DFT results

At the DFT-PBEsol level, Cd$_{2}$MnNbO$_{6}$ (space group C2) (remark: not the ground state) shows a G$_{H}$ of 68.19 GPa, a modulus of elasticity (Hill average) of 178.3 GPa, a highest Gamma-point phonon wavenumber of the calculated cell of 758.2 1/cm, a maximum local spin moment of 3.237 μB, a Voigt-Reuss-Hill Poisson ratio ν$_{VRH}$ of 0.307 and an aggregate compressional wave velocity V$_{P}$ of 6.023 km/s. According to DFT-PBEsol, MgHgPb$_{2}$S$_{2}$Se$_{2}$ (space group P2/m) has a G$_{H}$ of 22.20 GPa, a modulus of elasticity (Hill average) of 59.46 GPa, a Voigt-Reuss-Hill Poisson ratio ν$_{VRH}$ of 0.339, an aggregate compressional wave velocity V$_{P}$ of 3.475 km/s, a polycrystalline transverse sound velocity of 1.716 km/s and an elastic-constant Debye temperature T$_{D}$ of 199.6 K. At the PET-MAD-S 1.6 (machine-learned potential) level, Sc$_{5}$SnBi$_{4}$ (space group I4/m) shows a G$_{H}$ of 17.74 GPa, a modulus of elasticity (Hill average) of 48.42 GPa, a stiffness matrix element C11 of 113.0 GPa, a stiffness matrix element C12 of 42.83 GPa, a stiffness matrix element C13 of 23.02 GPa and a stiffness matrix element C33 of 132.9 GPa. According to PET-OMat-S (machine-learned potential), Mn$_{4}$Ru$_{4}$Rh$_{4}$Si$_{3}$Ge (space group P$\bar{4}$3m) has a G$_{H}$ of 95.08 GPa, a modulus of elasticity (Hill average) of 248.5 GPa, a highest Gamma-point phonon wavenumber of the calculated cell of 336.7 1/cm, an alloy formation enthalpy from the F$\bar{4}$3m parent compounds MnRuRhGe and MnRuRhSi of 0.891 meV/atom, a Voigt-Reuss-Hill Poisson ratio ν$_{VRH}$ of 0.307 and an aggregate compressional wave velocity V$_{P}$ of 6.054 km/s. According to SevenNet-l3i5 (machine-learned potential), Ca2Ni (space group Cmcm) has a G$_{H}$ of 12.93 GPa, a modulus of elasticity (Hill average) of 33.99 GPa, a Voigt-Reuss-Hill Poisson ratio ν$_{VRH}$ of 0.315, an aggregate compressional wave velocity V$_{P}$ of 4.186 km/s, a polycrystalline transverse sound velocity of 2.176 km/s and an elastic-constant Debye temperature T$_{D}$ of 238.3 K. At the DFT-r2SCAN level, Zn$_{3}$CoTe$_{4}$O$_{12}$ (space group P$\bar{1}$) shows a G$_{H}$ of 47.99 GPa, a modulus of elasticity (Hill average) of 121.8 GPa, a maximum local spin moment of 2.622 μB, an alloy formation enthalpy from the Pnma parent compounds CoTeO$_{3}$ and ZnTeO$_{3}$ of 0.105 meV/atom, a Voigt-Reuss-Hill Poisson ratio ν$_{VRH}$ of 0.269 and an aggregate compressional wave velocity V$_{P}$ of 4.824 km/s. According to PET-OMat-S (machine-learned potential), Mg$_{4}$Ag$_{5}$Zn (space group P4/mmm) has a G$_{H}$ of 27.21 GPa, a modulus of elasticity (Hill average) of 71.78 GPa, a stiffness matrix element C11 of 81.28 GPa, a stiffness matrix element C12 of 58.88 GPa, a stiffness matrix element C13 of 58.22 GPa and a stiffness matrix element C33 of 81.22 GPa. At the PET-OMat-S (machine-learned potential) level, Hf3Ru2Ir (space group P4/mmm) shows a G$_{H}$ of 75.90 GPa, a modulus of elasticity (Hill average) of 201.6 GPa, a stiffness matrix element C11 of 287.9 GPa, a stiffness matrix element C12 of 157.2 GPa, a stiffness matrix element C13 of 137.3 GPa and a stiffness matrix element C33 of 318.0 GPa. At the MACE-MPA-0 (machine-learned potential) level, Co$_{2}$Pt$_{2}$Cu$_{5}$ (space group Imm2) shows a G$_{H}$ of 59.74 GPa, a modulus of elasticity (Hill average) of 159.5 GPa, a highest Gamma-point phonon wavenumber of the calculated cell of 222.3 1/cm, an alloy formation enthalpy from the I4/mmm parent compounds Co$_{4}$Cu$_{5}$ and Pt$_{4}$Cu$_{5}$ of -24.92 meV/atom, a Voigt-Reuss-Hill Poisson ratio ν$_{VRH}$ of 0.335 and an aggregate compressional wave velocity V$_{P}$ of 4.481 km/s. According to DFT-PBEsol, K2Al2SeSTe2 (space group C2) has a G$_{H}$ of 9.55 GPa, a modulus of elasticity (Hill average) of 25.31 GPa, a highest Gamma-point phonon wavenumber of the calculated cell of 416.1 1/cm, a Voigt-Reuss-Hill Poisson ratio ν$_{VRH}$ of 0.324, an aggregate compressional wave velocity V$_{P}$ of 3.324 km/s and a polycrystalline transverse sound velocity of 1.694 km/s. At the PET-OMAD-S (machine-learned potential) level, InAl$_{5}$As$_{6}$ (space group C2) shows a G$_{H}$ of 33.71 GPa, a modulus of elasticity (Hill average) of 86.19 GPa, a Voigt-Reuss-Hill Poisson ratio ν$_{VRH}$ of 0.278, an empirically estimated Vickers hardness of 5.090 GPa, an aggregate compressional wave velocity V$_{P}$ of 5.183 km/s and a polycrystalline transverse sound velocity of 2.872 km/s. At the Stillinger-Weber (force field) level, Zn₄TeSSe₂ (space group Pm) shows a G$_{H}$ of 34.33 GPa, a modulus of elasticity (Hill average) of 90.08 GPa, a highest Gamma-point phonon wavenumber of the calculated cell of 415.4 1/cm, an alloy formation enthalpy from the Pmc21 parent compounds Zn$_{2}$SSe and Zn$_{2}$TeSe of 26.02 meV/atom, a Voigt-Reuss-Hill Poisson ratio ν$_{VRH}$ of 0.312 and an aggregate compressional wave velocity V$_{P}$ of 4.965 km/s. According to SevenNet-0 (machine-learned potential), MgCoNi$_{2}$N (space group P4/mmm) has a G$_{H}$ of 27.21 GPa, a modulus of elasticity (Hill average) of 76.09 GPa, a stiffness matrix element C11 of 147.6 GPa, a stiffness matrix element C12 of 98.96 GPa, a stiffness matrix element C13 of 104.4 GPa and a stiffness matrix element C33 of 241.3 GPa. At the PET-OMat-S (machine-learned potential) level, Nb$_{4}$GaSb$_{2}$ (space group I4/mcm) shows a G$_{H}$ of 68.89 GPa, a modulus of elasticity (Hill average) of 173.8 GPa, a stiffness matrix element C11 of 196.4 GPa, a stiffness matrix element C12 of 69.99 GPa, a stiffness matrix element C13 of 75.35 GPa and a stiffness matrix element C33 of 270.3 GPa. At the PET-MAD-S 1.6+D3(BJ) (machine-learned potential) level, AlGaBi$_{2}$V$_{4}$O$_{16}$ (space group P1) shows a G$_{H}$ of 43.49 GPa, a modulus of elasticity (Hill average) of 112.5 GPa, a highest Gamma-point phonon wavenumber of the calculated cell of 915.5 1/cm, an alloy formation enthalpy from the P$\bar{1}$ parent compounds GaBiV$_{2}$O$_{8}$ and AlBiV$_{2}$O$_{8}$ of 0.540 meV/atom, a Voigt-Reuss-Hill Poisson ratio ν$_{VRH}$ of 0.294 and an aggregate compressional wave velocity V$_{P}$ of 4.997 km/s. At the GFN1-xTB (tight binding) level, Bi4STeSe4 (space group Cm) shows a G$_{H}$ of 20.11 GPa, a modulus of elasticity (Hill average) of 53.79 GPa, a highest Gamma-point phonon wavenumber of the calculated cell of 258.9 1/cm, an alloy formation enthalpy from the Cm parent compounds Bi$_{4}$STe$_{5}$ and Bi$_{4}$SSe$_{5}$ of -4.616 meV/atom and a Voigt-Reuss-Hill Poisson ratio ν$_{VRH}$ of 0.337. At the PET-MAD-S 1.6 (machine-learned potential) level, In$_{3}$GaAs$_{2}$Sb$_{2}$ (space group Fmm2) shows a G$_{H}$ of 24.91 GPa, a modulus of elasticity (Hill average) of 64.09 GPa, a highest Gamma-point phonon wavenumber of the calculated cell of 219.6 1/cm, an alloy formation enthalpy from the P$\bar{4}$m2 parent compounds Ga$_{2}$AsSb and In$_{2}$AsSb of 7.754 meV/atom, a Voigt-Reuss-Hill Poisson ratio ν$_{VRH}$ of 0.287 and an empirically estimated Vickers hardness of 3.761 GPa. At the MACE-MPA-0 (machine-learned potential) level, Cu$_{5}$O$_{8}$ (space group F$\bar{4}$3m) shows a G$_{H}$ of 28.69 GPa, a modulus of elasticity (Hill average) of 79.60 GPa, a stiffness matrix element C11 of 138.5 GPa, a stiffness matrix element C12 of 107.4 GPa, a stiffness matrix element C44 of 43.16 GPa and a Voigt-Reuss-Hill Poisson ratio ν$_{VRH}$ of 0.387. At the MACE-MPA-0 (machine-learned potential) level, PtNi$_{3}$Ge$_{4}$ (space group Pm) shows a G$_{H}$ of 48.54 GPa, a modulus of elasticity (Hill average) of 128.8 GPa and a Voigt-Reuss-Hill Poisson ratio ν$_{VRH}$ of 0.327. At the SevenNet-0+D3(BJ) (machine-learned potential) level, Cu$_{2}$GeSeS$_{2}$ (space group Cc) shows a G$_{H}$ of 17.25 GPa, a modulus of elasticity (Hill average) of 48.05 GPa, a highest Gamma-point phonon wavenumber of the calculated cell of 354.5 1/cm, an alloy formation enthalpy from the Cc parent compounds Cu$_{2}$GeSe$_{3}$ and Cu$_{2}$GeS$_{3}$ of 10.41 meV/atom, a Voigt-Reuss-Hill Poisson ratio ν$_{VRH}$ of 0.392 and an aggregate compressional wave velocity V$_{P}$ of 4.418 km/s. At the PET-OMat-S (machine-learned potential) level, FeCo$_{4}$Pd$_{3}$Pt$_{2}$ (space group Pmmm) shows a G$_{H}$ of 84.75 GPa, a modulus of elasticity (Hill average) of 211.1 GPa, a highest Gamma-point phonon wavenumber of the calculated cell of 222.5 1/cm, an alloy formation enthalpy from the Pmmm parent compounds FeCo$_{4}$Pt$_{5}$ and FeCo$_{4}$Pd$_{5}$ of -5.658 meV/atom, a Voigt-Reuss-Hill Poisson ratio ν$_{VRH}$ of 0.245 and an aggregate compressional wave velocity V$_{P}$ of 4.511 km/s. At the PET-OMAD-S (machine-learned potential) level, Ta$_{3}$Si$_{2}$ (space group P4/mbm) shows a G$_{H}$ of 112.7 GPa, a modulus of elasticity (Hill average) of 285.5 GPa, a stiffness matrix element C11 of 361.3 GPa, a stiffness matrix element C12 of 133.4 GPa, a stiffness matrix element C13 of 139.7 GPa and a stiffness matrix element C33 of 293.3 GPa. According to PET-MAD-S 1.6 (machine-learned potential), InAl2NAs2 (space group Cm) has a G$_{H}$ of 46.40 GPa, a modulus of elasticity (Hill average) of 117.9 GPa, a Voigt-Reuss-Hill Poisson ratio ν$_{VRH}$ of 0.270, an empirically estimated Vickers hardness of 7.006 GPa, an aggregate compressional wave velocity V$_{P}$ of 5.561 km/s and a polycrystalline transverse sound velocity of 3.121 km/s. According to PET-OMAD-S (machine-learned potential), AuInSb (space group P3m1) has a G$_{H}$ of 7.91 GPa, a modulus of elasticity (Hill average) of 22.70 GPa, a stiffness matrix element C11 of 68.95 GPa, a stiffness matrix element C12 of 47.97 GPa, a stiffness matrix element C13 of 60.24 GPa and a stiffness matrix element C33 of 66.79 GPa.